Calculated properties

## bare Cu(111), surface Cu atom (bonded to 9 Cu, and to F of the adsorbate; level with the adsorbate-free surface's top heavy atom; one of 6 alike) beside reacted SF6 (split into F3S (with no bond to the surface) and 3 × F (on Cu)), coverage 1.14 per nm²
RPBE ΔSCF on r²SCAN+rVV10 geometries results
remark: its lab check passed, but had no case like this; other products may be lower
Cu 2p3/2 core-level binding energy relative to E_F (calibrated against one experimental peak): 932.41 eV
binding energy offset of the copper 2p3/2 photoemission peak from the substrate's own peak: -0.40 eV